Task: estimate the PET-OMat-S (machine-learned potential) result for CoHfF6 (R-3).
Answer: arithmetic mean of the Voigt and Reuss shear moduli 30.00 GPa, Young's modulus (Voigt–Reuss–Hill average) 69.62 GPa, stiffness matrix element C11 69.14 GPa, stiffness matrix element C12 -1.23 GPa, stiffness matrix element C13 27.63 GPa and stiffness matrix element C33 70.37 GPa

Task: estimate the PET-OMat-S (machine-learned potential) result for hexagonal Co6TiSi4 (P-6m2).
Answer: arithmetic mean of the Voigt and Reuss shear moduli 103.3 GPa, Young's modulus (Voigt–Reuss–Hill average) 265.4 GPa, stiffness matrix element C11 326.3 GPa, stiffness matrix element C12 140.1 GPa, stiffness matrix element C13 146.8 GPa and stiffness matrix element C33 325.3 GPa

Q: What does PET-OMat-S (machine-learned potential) give for rhombohedral Ti3Mo2C2N3 (R3m)?
A: The arithmetic mean of the Voigt and Reuss shear moduli is 133.5 GPa, the Young's modulus (Voigt–Reuss–Hill average) is 343.8 GPa, the stiffness matrix element C11 is 443.6 GPa, the stiffness matrix element C12 is 165.7 GPa, the stiffness matrix element C13 is 200.6 GPa and the stiffness matrix element C33 is 405.1 GPa.

Q: What does DFT (LDA) give for hexagonal RbKNaBi (P6_3mc)?
A: The arithmetic mean of the Voigt and Reuss shear moduli is 8.99 GPa, the Young's modulus (Voigt–Reuss–Hill average) is 22.50 GPa, the stiffness matrix element C11 is 30.55 GPa, the stiffness matrix element C12 is 10.04 GPa, the stiffness matrix element C13 is 7.46 GPa and the stiffness matrix element C33 is 25.69 GPa.

Task: estimate the PET-OMat-S (machine-learned potential) result for monoclinic Na2LiCa6N3Te3 (C2/m).
Answer: arithmetic mean of the Voigt and Reuss shear moduli 39.23 GPa, Young's modulus (Voigt–Reuss–Hill average) 93.19 GPa, Poisson's ratio from the Hill-averaged bulk and shear moduli 0.188, speed of sound (longitudinal, polycrystalline) 5.298 km/s, transverse sound velocity vt of the polycrystalline aggregate 3.285 km/s and elastic Debye temperature θD 385.6 K

Q: What does MACE-MPA-0 (machine-learned potential) give for monoclinic Co2MnNi6 (C2/m)?
A: The arithmetic mean of the Voigt and Reuss shear moduli is 97.48 GPa, the Young's modulus (Voigt–Reuss–Hill average) is 249.3 GPa, the Poisson's ratio from the Hill-averaged bulk and shear moduli is 0.279, the speed of sound (longitudinal, polycrystalline) is 6.057 km/s, the transverse sound velocity vt of the polycrystalline aggregate is 3.354 km/s and the elastic Debye temperature θD is 497.5 K.

Q: What does PET-OMat-S (machine-learned potential) give for RbGeCl3 (R-3)?
A: The arithmetic mean of the Voigt and Reuss shear moduli is 1.28 GPa, the Young's modulus (Voigt–Reuss–Hill average) is 3.48 GPa, the stiffness matrix element C11 is 5.21 GPa, the stiffness matrix element C12 is 3.57 GPa, the stiffness matrix element C13 is 3.32 GPa and the stiffness matrix element C33 is 6.09 GPa.

Q: What does DFT (r2SCAN) give for cubic Ca3CoO (Pm-3m) (remark: doubtful)?
A: The arithmetic mean of the Voigt and Reuss shear moduli is 31.80 GPa, the Young's modulus (Voigt–Reuss–Hill average) is 79.04 GPa, the stiffness matrix element C11 is 84.76 GPa, the Poisson's ratio from the Hill-averaged bulk and shear moduli is 0.243, the speed of sound (longitudinal, polycrystalline) is 5.585 km/s and the transverse sound velocity vt of the polycrystalline aggregate is 3.256 km/s.

Task: estimate the DFT (r2SCAN) result for rhombohedral Hg2Cd3S3Te2 (R3m).
Answer: arithmetic mean of the Voigt and Reuss shear moduli 14.24 GPa, Young's modulus (Voigt–Reuss–Hill average) 38.95 GPa, stiffness matrix element C11 72.87 GPa, stiffness matrix element C12 38.47 GPa, stiffness matrix element C13 34.72 GPa and stiffness matrix element C33 81.31 GPa

Q: What does DFT (r2SCAN) give for rhombohedral MgHg3S2Se2 (R3m)?
A: The arithmetic mean of the Voigt and Reuss shear moduli is 15.10 GPa, the Young's modulus (Voigt–Reuss–Hill average) is 41.42 GPa, the stiffness matrix element C11 is 78.33 GPa, the stiffness matrix element C12 is 42.68 GPa, the stiffness matrix element C13 is 38.69 GPa and the stiffness matrix element C33 is 86.00 GPa.

Task: estimate the PET-OMat-S (machine-learned potential) result for CaPt4In2Sn (R-3m) (remark: doubtful: it relaxed to a cell whose proportions differ from the given one's by over 8%).
Answer: arithmetic mean of the Voigt and Reuss shear moduli 16.15 GPa, Young's modulus (Voigt–Reuss–Hill average) 45.35 GPa, stiffness matrix element C11 159.2 GPa, stiffness matrix element C12 120.7 GPa, stiffness matrix element C13 68.84 GPa and stiffness matrix element C33 59.80 GPa

Task: estimate the PET-OMat-S (machine-learned potential) result for rhombohedral Zr2Ti2Ru3N7 (R3m).
Answer: arithmetic mean of the Voigt and Reuss shear moduli 123.4 GPa, Young's modulus (Voigt–Reuss–Hill average) 320.2 GPa, stiffness matrix element C11 454.2 GPa, stiffness matrix element C12 182.6 GPa, stiffness matrix element C13 194.5 GPa and stiffness matrix element C33 339.4 GPa